When a Ga atom (bonded to 4 O; 3.77 Å from the defect) at interstitial H (charge -1; as H on metal; nearest metals Ga at 1.6 Å, Ga at 2.5 Å, In at 2.7 Å, Ga at 3.2 Å and Ga at 3.8 Å) in a-InGaZnO₄ at a low density of 5.24 g/cm³ is calculated with HSE06 on r2SCAN geometries (remark: such values missed their lab check; a learned potential made the glass; usually not the lowest form at this charge), the quadrupole coupling C_Q of ⁷¹Ga is 14.7 MHz.